Crystal; Symmetry; Case; Theory; Remark; Top optical phonon [cm-1]
Hf3TiSe5Te3; P3m1; -; r2SCAN+rVV10; without LO-TO splitting; 282
ordered ZrS0.5Se0.5Te; P3m1; under uniaxial strain of +1.6% in the [11-20] direction; r2SCAN+D3(BJ); without LO-TO splitting; 309
CsRbLi2HfSe4; P2; -; HSE06 hybrid DFT; without LO-TO splitting; 387
YHf2TaO8; I-4m2; -; r2SCAN meta-GGA; "doubtful: two programs disagree under PBEsol; without LO-TO splitting"; 903